r²SCAN on HSE06 geometries gives the As–Ga complex (As_Si–Ga_Si) in low quartz (silicon dioxide) (charge -1, spin 1/2, about C1 symmetry, nucleus: O with 1 As at 1.69 Å and 1 Ga at 1.82 Å, 1.69 Å from the atom with the most spin) (remark: this charge is never the stable one; in a test radical the isotropic part was over 25% off the all-electron value) an isotropic ¹⁷O HFCC of -40.7 MHz and an anisotropic ¹⁷O hyperfine coupling constant b (A∥ = a + 2b) of -6.63 MHz.
binary-encounter-Bethe (BEB) theory on Hartree-Fock orbitals with an ωB97M-V threshold predicts that gaseous MnH(CO)4 (name: tetracarbonylhydridomanganese) (remark: not checked against measurements) has an electron-impact total ionization cross section (TICS) at 10 eV of 0.0962 Å², an electron-impact total ionization cross section (TICS) at 12 eV of 0.460 Å², an electron-impact total ionization cross section (TICS) at 15 eV of 1.20 Å² and an electron-impact total ionization cross section (TICS) at 20 eV of 2.89 Å².
r²SCAN predicts that a Ga atom (bonded to 4 O; 3.99 Å from the defect) at an O vacancy (charge +2; the missing O was bonded to 2 Ga and 1 Zn; nearest metals Ga at 2.1 Å, Ga at 2.4 Å, Ga at 2.8 Å, Ga at 3.0 Å and Zn at 3.2 Å) in amorphous In-Ga-Zn oxide (In:Ga:Zn = 1:4:1) (remark: not checked against measurements; a learned potential made the glass; without the cell's charged background, about 0.2 eV higher per unit of positive charge; with the core hole its sign may differ) has an initial-state chemical shift of the Ga 1s binding energy from its mean in the defect-free film of 0.23 eV and a Ga 1s BE shift (initial state only, same atom, defective minus pristine) of -0.21 eV.
r²SCAN+rVV10//rev-vdW-DF2 predicts that AlCl3* → AlCl2* + Cl* on I-precovered, Al-terminated Al3Ta(110) (5.7 I/nm²) (slab cell with a surface area of 1.4 nm²) (remark: the same calculation in rev-vdW-DF2 missed its lab check on clean surfaces' barriers; it binds differently on the clean surface) has a transition-state energy relative to that on the clean surface, both referenced to the gas phase of 1.22 eV.
CCSD(T)//ωB97X-D3(BJ) gives the gas-phase dissociative ionization e⁻ + Ni(MeCp)H → NiH⁺ + MeCp + 2 e⁻ (remark: not checked against measurements) a 0 K thermochemical limit for the reaction of 11.70 eV.
harmonic transition-state theory on optB88-vdW//rev-vdW-DF2 predicts that the reaction Al(EtCp)I* → AlI* + (EtCp)* on Al-terminated Ni2Al3(10-11) (remark: the same calculation in rev-vdW-DF2 missed its lab check on barriers; no saddle, as the path falls straight to the products) has a lg(k_fwd/s⁻¹) at 200 °C of 10.6, a lg(k_fwd/s⁻¹) at 300 °C of 11.0, a lg(k_fwd/s⁻¹) at 400 °C of 11.3 and a log10 of the backward rate constant in site⁻¹ s⁻¹ at 300 °C and unit coverages of 6.4.
r²SCAN+rVV10 predicts that a shorted capacitor of wurtzite Al0.67Sc0.33N (0001) on W(110) and under Al(111) (8 cation planes thick, ordered alloy with zigzag chains of the rarer cation, bcc W and fcc Al strained to fit the film, abrupt single-domain model, polarized away from the top interface, planes counted from the interface that the polarization points away from) (remark: not checked against measurements; an electrode reconstructed) has an out-of-plane polar offset Δz(cation–anion) at cation plane 7 of 0.52 angstrom and an out-of-plane polar offset Δz(cation–anion) at cation plane 8 of 0.55 angstrom.
r²SCAN+rVV10 on rev-vdW-DF2 geometries predicts that an ordered monolayer of the sulfonic acid C8H18O3S (R-SO3H → RSO3* + ½ H2, R = octyl) on clean aluminum (111) surface (3.63 molecules/nm², 1 per cell) (remark: this kind of calculation missed its lab check; such changes were mostly too negative; a thicker slab binds a little more weakly) has a WF shift vs. uncoated substrate of -0.91 eV.
r²SCAN ΔSCF on r²SCAN+rVV10 geometries gives a Hf atom (in C4H12HfN2; bonded to 2 N, and to 3 O of the surface) of the adsorbed product of the step Hf(NMe2)3* → Hf(NMe2)2* + NMe2* (earlier: Hf(NMe2)4 dissociates at its bond to NMe2) on clean m-HfO2(-111) (adsorbed at a surface density of 0.76 × 10¹⁴ per cm²) (remark: its lab check passed, but had no case like this; the product may have lower forms; less sure for a transition metal in a compound) a Hf 4f7/2 relative binding energy (substrate line set to zero) of -0.76 eV, an initial-state contribution to the Hf 4f7/2 core-level shift relative to the substrate peak of -0.79 eV and a final-state contribution to the Hf 4f7/2 core-level shift relative to the substrate peak of 0.03 eV.
rev-vdW-DF2 gives AlH(CH3) adsorbed on Al-terminated Al3Ti(110) precovered with 6.4 I per nm² (slab cell with a surface area of 1.4 nm²) (remark: a pose with a barely broken bond is lower; an adsorbed state may be short-lived; the layer has a lower arrangement that the search missed) a net atoms-in-molecules (AIM) charge of the adsorbate of 0.65 e, a ΔΦ_ads of -0.36 eV and a maximum harmonic vibrational wavenumber of the adsorbate of 3026 1/cm.
HSE06 predicts that C substituting for Si close to the interface of SiO2 with the polar 4H-SiC surfaces (depth 2.1 Å in a-SiO2 from interface 1 with the Si face (0001) of 4H-SiC, site with 4 O neighbours) (remark: one site in one model; one charge is only metastable; includes a wider rearrangement of the stack; this method missed its lab check; includes rebonding) has an optical transition level for charge +1 → 0 above EV of 4H-SiC of 1.31 eV, an energy gained by relaxing the defect in charge state 0 from the geometry of charge state +1 of 2.68 eV and a mass-weighted atomic displacement on charge capture or emission, ΔQ (+1/0) of 17.3 amu^½ Å.
harmonic transition-state theory on rev-vdW-DF2 predicts that the reaction Ru(EtCp)2* → Ru(cyclo[C(CHCH3)CHCHCHCH])(EtCp)* + H* on Al-terminated RuAl(100) precovered with 1.2 (EtCp) per nm² (slab cell with a surface area of 1.61 nm²) (remark: this method missed its lab check on clean surfaces' barriers; the layer rearranges into a higher form than its reference, and a lower one may exist; the search may have missed a lower arrangement of the layer; may be too fast, as any rise to the separated fragments isn't counted) has a lg(k_fwd/s⁻¹) at 200 °C of -2.0, a lg(k_fwd/s⁻¹) at 300 °C of 0.5, a lg(k_fwd/s⁻¹) at 400 °C of 2.3 and a log10 of the probability of reaction per impinging gas molecule at 300 °C, provided the layer does not block it of -10.2.
rev-vdW-DF2 gives Ru in place of one Si atom 0.7 Å below the Si/Ti-terminated TiSi(210) surface (axes b < c < a) a vertical position of Ru above the clean surface's outermost atoms of -0.70 angstrom, an off-site displacement of Ru of 0.04 angstrom, a d_min(Ru–Ti) of 2.39 angstrom, a d_min(Ru–Si) of 2.47 angstrom, a Bader charge on Ru of -1.41 e and a maximum displacement of the host atoms of 0.12 angstrom.
HSE06-D3(BJ)//r²SCAN+rVV10 gives the etch step (*Ge)3GeBr + H2O(g) → (*Ge)2GeBr(OH) + *GeH (H2O breaking the Ge-Ge back bond) on Ge(111), with one H on each top Ge atom (1.25 nm² cell) (remark: not checked against measurements) a pre-reaction adsorption energy, negative for a bound state of -0.21 eV and a reaction energy ΔEr from the isolated reactants to the product of 1.02 eV.
ωB97M-V//r²SCAN+rVV10 gives SiMe3Cl adsorbed on bare monoclinic ZrO2(001) (coverage 0.93 per nm², reacted: split into SiC3H9 (on O) and Cl (on Zr), 1 Si-Cl bond opened) (remark: not checked against measurements; the surface is metastable, as it has a lower form; other products may be lower) an energy change on reactive adsorption of the gas-phase molecule (negative if exothermic) of -3.17 eV.
r²SCAN+rVV10//rev-vdW-DF2 predicts that HCO adsorbed on the Rh(111) surface with 1.9 preadsorbed acetylacetonate ligands per nm² (1.57 nm² cell, acac: acetylacetonate) (remark: the same calculation in rev-vdW-DF2 missed its lab check on clean surfaces; an adsorbed state may be short-lived; the slab's lower magnetic state isn't used; the clean surface's cell may differ in width) has a change in adsorption energy relative to the clean surface (positive = weaker binding) of 0.05 eV.
rev-vdW-DF2 predicts that the reaction MoCp(CO)2(NO)* → Mo(cyclo[CCHCHCHCH])(CO)2(NO)* + H* on Mo(321) precovered with 10.8 H per nm² (1.67 nm² cell) (remark: this method missed its lab check on clean surfaces' barriers) has a transition-state energy referenced to the vapour-phase reactant of -3.31 eV and a transition-state energy relative to that on the clean surface, both referenced to the gas phase of 1.83 eV.
harmonic transition-state theory on RPBE//rev-vdW-DF2 gives the reaction Ru(cymene)(tmm)* → Ru(cyclo[C(CH(CH3)2)CHCHC(CH2)CHCH])(tmm)* + H* on Ru(0001) precovered with 7.5 CO per nm² (1.59 nm² cell, cymene: p-cymene, tmm: trimethylenemethane) (remark: any barrier to entering the layer is left out; may be too fast, as any rise to the separated fragments isn't counted) a log10 of the probability of reaction per impinging gas molecule at 300 °C, provided the layer does not block it of -38.1.
PBEsol gives Nb at the Σ5 symmetric tilt grain boundary on the (310) plane with [001] tilt axis in fcc Ir (areal solute density 1/0.94 nm⁻²) (remark: only its sign in r2SCAN was checked against measurements) a Rice-Wang ΔW_sep per solute, most favorable free-surface site on either side of the fracture (< 0 embrittling) of 0.05 eV.
TASK gives MoCo2B4 (space group No. 71) (remark: not checked against measurements) a combined area of the spin-up and spin-down Fermi surfaces of 20.9 Å⁻², an average Fermi velocity of 4.87 ×10⁵ m/s and an electronic density of states at the Fermi energy, N(EF) of 0.242 states/(eV atom).
HSE06-D3(BJ)//r²SCAN+rVV10 predicts that the etch step HBr(g) → Br (on 1 Si) + H (on 1 N) (HBr splitting its H-Br bond, starting over Si and N) on pristine β-Si3N4(10-10) (A_cell = 1.32 nm²) (remark: not checked against measurements) has an intrinsic activation barrier (referenced to the adsorbed reactants) of 0.28 eV, an energy of the transition state with respect to the infinitely separated reactants of -0.50 eV and a ΔE‡_rev of 1.67 eV.
LAK on r²SCAN geometries gives an In atom (bonded to 5 O; 3.69 Å from the defect) at interstitial H (charge -1; as a hydroxyl; nearest metals In at 2.4 Å, In at 2.6 Å, Zn at 2.7 Å, Zn at 2.7 Å and In at 2.8 Å) in a-In-Zn-O (cation ratio In:Zn = 2:1) (remark: such values missed their lab check, which had only other elements; a learned potential made the glass; it may ionize in a larger cell; metals trap two of the electrons, and in HSE06 such forms are almost never as stable as charge +1) a ¹¹⁵In quadrupolar coupling constant C_Q of -155 MHz.
r²SCAN+rVV10 gives a t-Hf0.5Zr0.5O2 (100) slab in vacuum (P42/nmc, 7 cation layers) (Miller indices referred to a 3.6 × 3.6 × 5.2 Å cell, alternating Hf and Zr planes, clean surface) (remark: not checked against measurements; it may have no barrier to the lower form; only metastable) a magnitude of the in-plane cation–anion polar displacement at the film center of 0.081 angstrom and an absolute out-of-plane polar displacement of the cations with respect to the anions at mid-film of 0.001 angstrom.
PBEsol on HSE06 geometries gives the Al–Al complex (Al_In–Al_In) in cubic indium(III) oxide (charge +1, spin 1/2, on the In site with 6 O at a mean 2.18 Å and the In site with 6 O at a mean 2.19 Å, about C1 symmetry, nucleus: In with 6 O at 2.17 to 2.22 Å, 3.88 Å from the atom with the most spin) a CQ(¹¹⁵In) of 168 MHz and an atomic spin population (Voronoi partitioning) of 0.003 electrons.
r²SCAN with semicore states gives a Zn atom (bonded to 4 O at 1.94 to 2.05 Å) (the lower in coupling of 2 such) in amorphous multicomponent oxide with In, Ga and Zn cations in a mole ratio of 2:1:2 (defect-free, melt-quenched sample 5) (remark: such values missed their lab check; a learned potential made the glass) a ⁶⁷Zn quadrupolar coupling constant C_Q of 14.4 MHz.
r²SCAN gives a Si vacancy with added H near the interface of SiO2 on Si0.75Ge0.25(001) strained to Si (0.9 Å into the Si0.75Ge0.25 from interface 1) (remark: one site in one model; the defect moves or rebonds away from this site; includes a wider rearrangement of the stack; the passivant doesn't stay bonded at the defect; not checked against measurements) a binding energy of H referenced to interstitial H (8.3 Å into Si0.75Ge0.25), Fermi energy at the VBM of Si0.75Ge0.25, positive = bound of 1.94 eV, a binding energy (positive if bound) relative to interstitial H 8.3 Å into the Si0.75Ge0.25, Fermi level at mid-gap of Si0.75Ge0.25 of 2.15 eV and a hydrogen binding energy (> 0 if bound) relative to the interstitial 8.3 Å within Si0.75Ge0.25, EF at the CBM of Si0.75Ge0.25 of 1.85 eV.
ωB97M-V/C-PCM//B3LYP-D4 predicts that the aqueous cleavage of the Zr-N bond of Zr(OH)3-NHZr(OH)3 (a cluster model of the oxidised surface of a nitride of Zr) by water (3 further explicit waters, in pure water, hydrolysis) (remark: this method missed its lab check; no saddle was found, so a constrained structure stands in for it; includes the metal's uptake of water; the metal may hold too few waters; forms with a further bridge, which can be much lower, were left out) has a free energy barrier to Zr–N bond breaking measured from the isolated reactants at 25 °C of -143.2 kJ mol⁻¹.
r²SCAN + T-matrix gives Sn at a substitutional site in silicon (Si) (uncharged) (remark: not checked against measurements) a lowest phonon scattering resonance frequency (sharp or broad) from phase-shift analysis of 2.7 THz.
PBEsol on HSE06 geometries gives Fe on Al's site in wurtzite AlN (space group P63mc) (charge +1, spin 2, about C3v symmetry, nucleus: Al with 4 N at 1.87 to 1.90 Å, 3.14 Å from the atom with the most spin, mean of 6 alike) (remark: the sign means little, as η is near 1) an aluminum-27 nuclear quadrupole coupling eQV_zz/h of -2.56 MHz.
optB86b-vdW on r²SCAN geometries gives vacancy-mediated migration of Ni in hafnium monocarbide (HfC) (space group No. 225) (Hf-site substitutional–vacancy pair, vacancy also on the Hf site) (remark: the same calculation in r2SCAN missed its lab check; a lower path may be missing) a diffusion activation energy at constant vacancy concentration of 2.39 eV.
HSE06 on r²SCAN+rVV10 geometries gives lanthanum-doped HfO2, monoclinic P21/c polymorph, 12.5% cation-site substitution, 3.12% of O sites vacant as compensation (Hf28La4O62 SQS supercell, one configuration, matched to the polar phase's (001) plane at 0% biaxial strain, own lowest-energy orientation) (remark: not checked against measurements) a total energy relative to the ferroelectric orthorhombic (Pca2_1) film of -17.8 meV per formula unit.
optB88-vdW on rev-vdW-DF2 geometries predicts that an ordered monolayer of the amine C10H6F17N (R-NH2 → RNH2*, R = 1H,1H,2H,2H-perfluorodecyl) on pristine NiAl(110) (remark: not checked against measurements; a small difference, which magnifies errors) has a reaction energy per additional molecule as coverage goes from 2.47 to 2.89 nm⁻² (negative if favourable) of -2.2 eV and a reaction energy per additional molecule as coverage goes from 2.89 to 3.46 nm⁻² (negative if favourable) of -1.6 eV.